{"formula": "C₂Ge₄Si₃Sn₃", "sg": "Pmm2", "case": "under biaxial strain of -1% in the (100) plane", "xc": "DFT (PBEsol)", "theoretical VBM–CBM gap [eV]": 0.0}
{"formula": "ordered Mg₀.₇₅Zn₀.₂₅O", "sg": "R3̄m", "case": "under 9 GPa pressure", "xc": "DFT (PBEsol)", "theoretical VBM–CBM gap [eV]": 3.6}
{"formula": "Hg₂Se₃Zn", "sg": "C2", "xc": "r2SCAN+D3(BJ)", "theoretical VBM–CBM gap [eV]": 1.0}
{"formula": "CrHfO₅", "sg": "Pm", "case": "same cell size and shape as HfMoO₅", "xc": "DFT (PBE)", "remark": "doubtful", "theoretical VBM–CBM gap [eV]": 0.0}
{"formula": "3C-SiC", "sg": "F-43m", "xc": "PBE0@PBE", "theoretical VBM–CBM gap [eV]": 2.9, "measured": "band gap = 2.36 eV (3C, 300 K)"}
{"formula": "PSbSe₂Te", "case": "sheet, same cell size and shape as PTeAsSe₂", "xc": "HSE06 hybrid DFT", "theoretical VBM–CBM gap [eV]": 0.7}
{"formula": "vacancy-ordered double perovskite potassium hexabromoplatinate(IV)", "case": "same cell size and shape as K₂PtCl₆", "xc": "HSE06@PBE", "theoretical VBM–CBM gap [eV]": 1.7}
{"formula": "CuInPd", "sg": "P3m1", "case": "same cell size and shape as AuCuIn", "xc": "DFT-LDA", "theoretical VBM–CBM gap [eV]": 0.0}